We ran r²SCAN+rVV10 on ScAlP [Pnma] and found that its magnetic moment is 0.00 μB/atom.